Simulation summary

| crystal | symmetry | case | theory | remark | calculated smallest direct gap [eV] |
|---|---|---|---|---|---|
| Hg3ZrSe2Br6 | P21/c | - | HSE06 | - | 3.099 |
| ScCuSe2 | P3m1 | (11-20) surface, 15.5 Å film | rMS-RPBEl | - | 1.244 |
| InAlPAs | Pmn21 | (100) surface, 4.1 Å film | HSE06@PBE | - | 2.574 |
| Hf2Pt2GaBi | I-42d | - | HSE06 | - | 1.122 |
| ullmannite-type IrBiTe | - | (001) surface, 6.5 Å slab | HSE06 | - | 0.762 |
| Cs2SnCl3Br | I4mm | - | PBEsol+D3 | - | 1.528 |
| Si2GeSn | P2/m | (100) surface, 6.7 Å film, hydrogen-capped | r²SCAN | - | 0.546 |
| CuBiO3 | P21/c | (001) surface, 16.7 Å slab | HISS | - | 2.569 |
| RhAsS | P213 | - | sX-LDA | - | 2.064 |
| Sb6Se4Te5 | C2/m | 2D sheet, thickness of 2 layers | PBEsol+D3(BJ) | doubtful: the gap is so narrow that the bands may be crossed or inverted | 0.181 |
| Cd3S2Te | P3m1 | (11-20) surface, 4.3 Å slab | HISS+SOC | - | 3.255 |
| Pb3SnSe3Te | P4mm | (110) surface, 12.6 Å film | HISS | - | 0.876 |
| CuHgSI | Pna21 | (010) surface, 8.3 Å slab | r2SCAN+SOC | - | 1.270 |
| Na2CdTiO4 | I-4 | - | N12-SX | - | 5.048 |
| Bi2S2Se | R-3m | 2D sheet, 1-layer | HSE06+D3 | - | 2.172 |
| Ba4BiI5 | Immm | (100) surface, 10.3 Å slab | HSE12s | - | 1.343 |
| In3Ga2P3Sb2 | Cm | (010) surface, 8.4 Å slab | HISS | - | 2.003 |
| GaAlPAs | P3m1 | (11-20) surface, 7.8 Å slab | HSE06 | - | 2.488 |
| strontium hydride iodide | P4/nmm | - | r2SCAN+D3(BJ) | - | 3.785 |
| β-SrHN | - | (001) surface, 11.1 Å slab | r²SCAN | - | 1.583 |
| CaMg2PBi | P3m1 | (11-20) surface, 8.9 Å slab | HSE06 | - | 1.388 |
| RbAuSeS2 | C2/c | (001) surface, 13.7 Å slab | sX-LDA | - | 2.281 |
| IrBiO4 | P21/c | (001) surface, 3.7 Å slab | HSE06 | - | 1.814 |
| InGa2AlSe6 | C2/c | (001) surface, 9.8 Å film | HSE06 | - | 2.117 |